DFT results

Formula & Symmetry & System & experiment & Theory & Remark & Computed band gap [eV] \\
\hline
lanthanum disilicate & P2₁/m & - & - & AM05 & - & 4.98 \\
PtSn₂ intermetallic & P31m & keeping the PtBi₂ lattice & - & DFT (r2SCAN) & - & 0.00 \\
Al₆N₅As & Pm & - & - & hybrid DFT (HSE06) & - & 0.00 \\
potassium indium bromide (KInBr₂) & P3̄m1 & - & - & HSE06@PBE & - & 3.47 \\
GeSb₂S₄ & R3m & uniaxial strain ε = +1% along [0001] & - & PW91 & doubtful: the gap is so narrow that the bands may be crossed or inverted & 0.13 \\
zinc-blende aluminium phosphide & - & - & band gap 2.45 eV (zincblende, 298 K, indirect) & GW (G0W0 from PBE) & - & 2.34 \\
spinel cadmium chromium sulfide & Fd3̄m & ε_biax = +1% in the (001) plane & unstrained CdCr2S4 (spinel, Fd-3m): optical gap 1.6 eV (298 K) & hybrid DFT (HSE06) & - & 1.95 \\
Bi₄Au₄Hf₂SrBa & R3m & keeping the BaSrHf₂Pt₄Bi₄ lattice & - & DFT-PBEsol & - & 0.00 \\
indium gallium aluminum oxide (In₂GaAlO₆) & P6̄m2 & uniaxial strain ε = +0.8% along [0001] & - & HSE06@PBE & - & 3.12 \\
Hf2Ta3V2C7 & R3m & - & - & DFT-PBEsol & - & 0.00 \\
HfVS4 & - & sheet, +0.8% uniaxial strain in its plane, at right angles to a shortest lattice vector & - & DFT-PBEsol & - & 0.00 \\
Na₃ClI₂ & P3̄m1 & - & - & DFT-PBE & - & 3.29 \\